reaction Rh(EtCp)(cod)(g) + 15 HCOOH(g) → Rh(s) + 30 CO(g) + 51/2 H2(g), cod: 1,5-cyclooctadiene by CCSD(T) with measured sublimation enthalpies => reaction enthalpy ΔH at T = 298 K 22.28 eV
the reaction Ir(CH2CHCHCH2)Cp(g) + 7/2 H2(g) → Ir(s) + 9/2 C2H4(g) by ωB97M(2) with measured sublimation enthalpies (remark: the same calculation in ωB97M-V missed its lab check) => reaction enthalpy ΔH at T = 298 K 0.44 eV
reaction Ru(acac)2(CO)2(g) + 25/2 O2(g) → Ru(s) + 12 CO2(g) + 7 H2O(g), acac: acetylacetonate by ωB97M(2) with measured sublimation enthalpies (remark: the same calculation in ωB97M-V missed its lab check) => reaction enthalpy ΔH at T = 298 K -53.78 eV
reaction MoCp(CO)2(NO)(g) + 4 H2O(g) → Mo(s) + 7 CO(g) + 13/2 H2(g) + 1/2 N2(g) by ωB97M(2) with measured sublimation enthalpies (remark: the same calculation in ωB97M-V missed its lab check) => reaction enthalpy ΔH at T = 298 K 4.63 eV